Ir3Ru3MoW (No. 38) by HSE06 => average volume per atom 14.0 Å3/atom
CdMgGe2As4 (No. 82), at 2 GPa by r2SCAN => average volume per atom 24.2 Å3/atom